* CaMgAg6 (Pmm2), Au(Ag) center (site 3 of 4), sublattice concentration 1/24: HSE06 density of states within about 0.4 eV of the Fermi energy 0.258 states/eV per atom
* Nb2W5C2N5 (P-6m2): MGGAC density of states within about 0.4 eV of the Fermi energy 0.344 states/eV per atom
* SrMgPt2Zn (I-4m2): PBEsol density of states within about 0.4 eV of the Fermi energy 0.352 states/eV per atom
* Y2Cu3GaGe4 (C222), Ag(Cu) center (4-fold site), sublattice concentration 1/9: optPBE-vdW density of states within about 0.4 eV of the Fermi energy 0.246 states/eV per atom
* MgLaCuZn (F-43m), Ag(Mg) center, sublattice concentration 1/8: HSE06 density of states within about 0.4 eV of the Fermi energy 0.468 states/eV per atom
* ZrMoSeTe3 (P3m1), P(Te) center (site 3 of 3), sublattice concentration 1/12: HSE03 density of states within about 0.4 eV of the Fermi energy 0.256 states/eV per atom
* Pd2AuGa2 (P4/mbm): rev-vdW-DF2 density of states within about 0.4 eV of the Fermi energy 0.308 states/eV per atom
* Ag6Zn6Sn (C2/m), Ga(Zn) center (site 1 of 2), sublattice concentration 1/12: HISS density of states within about 0.4 eV of the Fermi energy 0.203 states/eV per atom
* Mg2FePd9 (P4/mmm): PBEsol density of states within about 0.4 eV of the Fermi energy 0.870 states/eV per atom, spin polarization near EF -12.89 %, largest on-site spin moment 3.219 Bohr magnetons
* Ni9Al3C (P4/mmm), Pb(Al) center (site 1 of 2), Pb doping level: 16.7%: HSE06 (remark: doubtful: the average over energy may be far from the value at the Fermi level itself, and can even change the other way) density of states within about 0.4 eV of the Fermi energy 0.363 states/eV per atom
* Pt2Ge (P31m), Rh(Ge) center (site 1 of 2), sublattice concentration 1/9: PBEsol density of states within about 0.4 eV of the Fermi energy 0.531 states/eV per atom
* α-MoB2 (P6/mmm): r2SCAN density of states within about 0.4 eV of the Fermi energy 0.481 states/eV per atom